Computed values

[DFT-PBE] Ge₂ZrTiO₈ (space group P2, #3), -1.5% biaxial strain parallel to (001): energy relative to the unstrained cell = 3.937 meV/atom, mean in-plane stress, positive in tension = -3.326 GPa
[PET-OMAD-S (machine-learned potential)] InGaAlSb₃ (space group P3m1, #156): volume = 30.7 Å³ per atom
[optB88-vdW] Y₆ScInN₈ (space group P2/m, #10): formation energy = -1.95 eV per atom
[HSE06@PBE] Hf₂SnGeO₈ (space group Immm, #71), at p = 5 GPa: calculated smallest direct gap = 3.964 eV
[DFT-PBEsol] Si2CGe (space group P3m1), at 4 GPa: change in volume = -3.753 %
[rev-vdW-DF2] TiSe (space group P63/mmc), +2.4% biaxial strain in the (0001) plane: density of states within about 0.2 eV of the Fermi level = 0.783 states/eV per atom, mean Fermi velocity = 2.434 10⁵ m/s, energy relative to the unstrained cell = 9.738 meV/atom, mean in-plane stress, positive in tension = 3.672 GPa
[DFT-r2SCAN] K₂NiP₂O₇ (space group P2₁2₁2, #18): net magnetic moment = 0.00 μB per atom
[DFT-PBE] SrMg₂As₂ (space group P3̄m1, #164): density = 3.730 g/cm³, mean distance to the nearest neighbour = 2.799 Å, lattice constant a = 4.443 Å, lattice constant c = 7.448 Å, mean distance from the Sr site to its 6 nearest neighbours = 3.220 Å
[PBEsol+D3] Zn2SeTe (space group P3m1): elastic constant C13 = 36.62 GPa, elastic constant C33 = 120.7 GPa, elastic constant C44 = 20.65 GPa, Poisson's ratio (Hill average) = 0.319, longitudinal speed of sound in a polycrystal = 4.062 km/s, transverse speed of sound in a polycrystal = 2.096 km/s
[r2SCAN+rVV10] Ge₂SeTe, sheet, uniaxial strain εyy = +2%, y in-plane and ⊥ shortest lattice vector: ionization potential = 4.35 eV
[PET-OMAD-S+D3(BJ) (machine-learned potential)] CdSnBr₆ (space group R3, #146): volume = 28.6 Å³ per atom
[DFT-PBEsol] IrPtNi₆Si₈ (space group Pm, #6): mean distance from the Ir site to its 10 nearest neighbours = 2.541 Å
[MACE-MPA-0 (machine-learned potential)] rutile molybdenum(IV) oxide, uniaxial strain ∥ [110]: -1%: energy relative to the unstrained cell = 1.135 meV/atom, uniaxial stress, positive in tension = -2.980 GPa
[Stillinger-Weber (force field)] Zn₃S₂Se (space group P3m1, #156), ordering with P3m1 symmetry, 17% of pairs unlike: energy relative to the P3m1 order with 33% unlike pairs = -1.262 meV/atom
[PET-MAD-S 1.6 (machine-learned potential)] Ga4In2N3Sb3 (space group Cm): volume = 20.1 Å³ per atom
[DFT-PBEsol] SrCaRuO₄ (space group I4mm, #107): formation energy = -2.18 eV per atom